Simulation summary

* Ni(cyclo[C(CHCH3)CHCHCHCH]) adsorbed on Al/Ni-terminated NiAl(110) precovered with 2.1 I per nm², 0.94 nm² cell: RPBE//rev-vdW-DF2 (remark: the same calculation in rev-vdW-DF2 missed its lab check on clean surfaces) formation energy w.r.t. Ni(s) + CH4(g) + H2(g) 8.89 eV, E_ads − E_ads(clean surface), positive if weaker 0.09 eV
* HfF4 surface with (100) orientation, ligand transfer F* + AlCl(CH3)2 → Cl* + AlF(CH3)2, which hands Cl to a top Hf atom (originally bonded to 6 F), 1.52 nm² cell: transition-state theory on HSE06-D3(BJ)//r²SCAN+rVV10 (remark: r2SCAN+rVV10 missed its lab check on barriers; a higher saddle may lie on the way; a lower path may exist; the products lie above the transition state) common logarithm of the elementary-step rate constant in s⁻¹ at 150 °C, referenced to the adsorbed state 9.0, common logarithm of the elementary-step rate constant in s⁻¹ at 250 °C, referenced to the adsorbed state 9.7, common logarithm of the elementary-step rate constant in s⁻¹ at 350 °C, referenced to the adsorbed state 10.1
* amorphous Si3N4 with 4.3 NH2 and 4.3 NH per nm², reaction [C4H7O2]* + HfCl4 → Cl* + [C4H7O2]HfCl3 at a full inhibitor layer of butanoic acid (bound by nPrCOOH + NH2* → C4H7O2* + NH3; 4.3 per nm²), 1.16 nm² cell: r²SCAN+rVV10 (remark: an unconfirmed saddle; one patch of a glass that a learned potential made; the slab has a lower form) transition-state Hf–O distance (reacting atoms) 3.39 Å, transition-state Cl–Si distance (reacting atoms) 2.75 Å, transition-state Hf–Cl distance (reacting atoms) 2.73 Å, transition-state O–Si distance (reacting atoms) 1.74 Å
* 12.5 cat.% La + 6.25 cat.% Si co-doped tetragonal Hf0.5Zr0.5O2 (P42/nmc) with compensating O vacancies on 3.12% of O sites, stress-free, one quasi-random Hf13Zr13La4Si2O62 cell: HSE06 on r²SCAN+rVV10 geometries (remark: the same calculation in r2SCAN+rVV10 missed its lab check; the tetragonal cell is distorted, and is tetragonal only on average) energy relative to the polar orthorhombic Pca2_1 phase -49.6 meV per formula unit
* [Cu(C2O4)(OH)(H2O)2]⁻ in aqueous solution, square pyramidal, doublet, ligand bound by 2 carboxyl O; ligand, in any protonation state: oxalate: B3LYP-D4/C-PCM with no outer waters highest vibrational wavenumber in the harmonic approximation 3842 cm^-1
* Nb3Sb (Pm-3n), r2SCAN structure: r²SCAN + Boltzmann transport with a constant mean free path (remark: this method missed its lab check; the mean Hall coefficient's sign depends on the scattering that is assumed; the bands' parts of the mean Hall coefficient nearly cancel, so unequal scattering could change even its sign) normal Hall coefficient at 295 K (low field, negative for n-type conduction) 5.01 ×10⁻¹⁰ m³/C
* amorphous In-Ga-Zn oxide (In:Ga:Zn = 1:1:4), Ga atom (bonded to 3 O and 1 H; to 4 O without the defect; 1.91 Å from the defect) at an O vacancy holding two H (charge +2; as one H on metal and a hydroxyl; the missing O was bonded to 2 Ga and 1 Zn; nearest metals Ga at 1.8 Å, Zn at 1.9 Å, Ga at 2.0 Å, Ga at 3.2 Å and Ga at 3.4 Å): DFT-r2SCAN (remark: not checked against measurements; a learned potential made the glass; without the cell's charged background, about 0.2 eV higher per unit of positive charge; with the core hole its sign may differ) initial-state Ga 1s core-level shift (CLS) from the mean Ga binding energy in the defect-free film 0.67 eV, initial-state Ga 1s core-level binding energy shift relative to the same atom in the defect-free structure 0.84 eV
* a-SiO2 (normal density, bond-switching model), reaction Si-O + NH3 → Si-NH2 + H-O of one molecule with one Si-O bond, at one 1.63 Å bond picked for a low transition state, with the attacked Si bonded to 4 O, and the leaving O to 2 Si at an angle of 131° to the bond: PBE0-D3(BJ) on r²SCAN+rVV10 geometries (remark: the same calculation in r2SCAN+rVV10 missed its lab check on reaction energies; the glass is a bond-switching model) reaction energy ΔE referenced to the isolated molecule and the bare glass, negative if favorable -0.08 eV
* ruthenium aluminide (Pm-3m), bound O–vacancy pair, with the vacancy on the Ru site,: RPBE on rescaled r²SCAN geometries (remark: not checked against measurements) log10 of the vacancy-to-host-atom ratio at which half of the oxygen is trapped at 100 °C -14.2, log10 of the vacancy-to-host-atom ratio at which half of the oxygen is trapped at 400 °C -8.3, log10 of the vacancy-to-host-atom ratio at which half of the oxygen is trapped at 800 °C -5.6
* gas-phase ion-pair formation e⁻ + AlF3(thf) → AlF3⁻ + THF⁺ + e⁻, thf: tetrahydrofuran: B2GP-PLYP-D3(BJ)//ωB97X-D3(BJ) (remark: not checked against measurements) thermodynamic energy threshold E_thr at 0 K 10.10 eV
* interstitial H near the interface of Al2O3 on As-terminated In0.5Ga0.5As(001), 1.3 Å into the In0.5Ga0.5As from interface 2, the lower As-terminated (001) face of In0.5Ga0.5As against Al2O3, bonded to 1 As at charge +1, bonded to 1 As at charge -1, Fermi level at the VBM of In0.5Ga0.5As, against H2 molecules: DFT-r2SCAN (remark: one site in one model; not checked against measurements) E_f (q = +1) -0.46 eV
* freestanding HfO2 thin film with (111) orientation and 5 cation layers derived from the R3 bulk structure, indexed on a 5.1 × 5.1 × 5.1 Å cell, at +1.5% biaxial strain, bare, faces named by its polarization as cut: PBEsol on r²SCAN+rVV10 geometries (remark: not checked against measurements; the film left that phase as it relaxed, and what it became depends on the search) surface excess energy per unit area, averaged over both sides and referenced to the equally strained crystal 0.938 J m-2, total energy referenced to the zero-strain bulk monoclinic phase (space group P21/c) 475.4 meV per cation, E_vac at the face with positive polarisation charge referenced to E_vac at the face with negative polarisation charge -1.92 eV
* 1 ML H(fcc)/Ru(0001), Si atom (in C6H19N2Si, which has no bond to the surface; bonded to 2 N and 2 C) of reacted SiMe2(NMe2)2 (turned into C6H19N2Si (with H from the slab, with no bond to the surface)), coverage 0.99 per nm²: r²SCAN ΔSCF on r²SCAN+rVV10 geometries (remark: not checked against measurements; other products may be lower; the hole is probably overscreened in this small cell; a charge-transfer final state, so the main line may lie higher) core-level Si 2p3/2 binding-energy shift (relative to Si bonded to 2 N and 2 C in gaseous SiMe2(NMe2)2, after adding the adsorbate-free surface's work function) 2.12 eV, final-state (screening) part of the Si 2p3/2 shift (relative to Si bonded to 2 N and 2 C in gaseous SiMe2(NMe2)2, after adding the adsorbate-free surface's work function) -1.15 eV
* diamond cubic silicon (Fd-3m), oxygen–zinc complex (O_{i}–Zn_{Si}), charge -1, spin 1/2, about Cs symmetry, nucleus: Si with 4 Si at 2.36 to 2.37 Å, 5.56 Å from the atom with the most spin: r²SCAN on HSE06 geometries spin density integrated over the atom's Voronoi cell 0.056 electrons
* clean W(110), reaction [CH3S]* + HfCl4 → Cl* + [CH3S]HfCl3 at a full inhibitor layer of methanethiol (bound by MeSH → CH3S* + ½ H2; 8.1 per nm²), 1.48 nm² cell, gas at 10 Pa: transition-state theory on rev-vdW-DF2//r²SCAN+rVV10 (remark: not checked against measurements; from a constrained structure, not a true saddle; with estimated vibrations) log10 of the rate constant from the adsorbed state in s⁻¹ at 250 °C -8.2
* a single Ir adatom on Ir(111) with Bi in a quarter of its top layer: RPBE (remark: the same calculation in r2SCAN+rVV10 missed its lab check on metal adatoms; the adatom is metastable, as it's lower once it enters or rearranges the surface; the added element's arrangement is assumed) adsorption energy referenced to the isolated gas-phase atom (negative if bound) -4.673 eV